DFT results

Crystal & Space group & Case & Theory & Remark & Defect formation energy [eV] \\
\hline
GeSi11 & P3m1, trigonal & neutral interstitial H atom, 48-atom supercell, Si-rich conditions & DFT-r2SCAN & doubtful: it includes the strain energy of another functional's geometry & 1.7 \\
ordered Sn0.75Ge0.25O2 & Immm, orthorhombic & neutral vacant Sn site (site 2 of 2), 24-atom supercell, referenced to the pure elements & DFT-PBEsol & - & 11.7 \\
ordered InP0.5As0.5 & R3m, rhombohedral & neutral P antisite on the As site, 28-atom supercell, referenced to the pure elements & SevenNet-0 (machine-learned potential) & - & 0.0 \\
2H delafossite AuAlO2 & - & neutral vacant O site, 32-atom supercell, referenced to the pure elements & MACE-MPA-0 (machine-learned potential) & - & 3.8 \\
ordered Ta0.125Nb0.875N & Fmm2, orthorhombic & neutral vacant N site (site 3 of 3), 32-atom supercell, referenced to the pure elements & DFT-r2SCAN & - & 4.9 \\
HfTiSe4 & P-3m1 & neutral Ti-on-Hf antisite, 24-atom cell, from the pure elements & DFT-PBE & doubtful: it includes the strain energy of another functional's geometry & 0.6 \\
Ta2Si & I4/mcm, tetragonal & neutral vacant Ta site, 24-atom supercell, Ta-rich conditions & PET-MAD-S 1.6 (machine-learned potential) & - & 3.0 \\
SiO2 & Cm, monoclinic & neutral vacant O site (site 8 of 14), 36-atom supercell, O-rich conditions & PBE+D3(BJ) & doubtful: it includes the strain energy of another functional's geometry & 4.9 \\
SrCuP & P6_3/mmc, hexagonal & neutral Cu antisite on the P site, 24-atom supercell, referenced to the pure elements & DFT-PBE & doubtful: it includes the strain energy of another functional's geometry & 3.0 \\
InGa2AlO6 & R3, rhombohedral & neutral Al antisite on the In site, 40-atom supercell, referenced to the pure elements & DFT-PBEsol & doubtful: it includes the strain energy of another functional's geometry & -3.3 \\
MgZnSn2O6 & R3, rhombohedral & neutral Sn antisite on the Zn site, 40-atom supercell, referenced to the pure elements & PET-OMat-S (machine-learned potential) & - & 1.7 \\
ordered In0.375Al0.625Sb & Pm, monoclinic & neutral vacant In site (site 3 of 3), 32-atom supercell, referenced to the pure elements & BLYP & doubtful: it includes the strain energy of another functional's geometry & 1.0 \\